First-principles data

- orthorhombic Cu2ZnIn2S5 (space group No. 20): HSE06 hybrid DFT computed direct band gap 1.53 eV, computed band-gap energy (incl. SOC) 1.52 eV, mass density 4.56 g/cm³, E_hull (compound itself excluded from the hull) 2 meV/atom